We ran rev-vdW-DF2 on N₂(a) → 2 N(a) over Mo(110) predosed with Si to 16.9 atoms/nm² (surface cell area 1.12 nm²) (remark: this method missed its lab check on clean surfaces' barriers; the barrier may be too high, as the path starts above the reactants' lowest state; a lower path, on which other bonds change too, may exist; it binds differently on the clean surface) and found that its E_TS(covered) − E_TS(clean), both relative to the gas phase is 2.30 eV.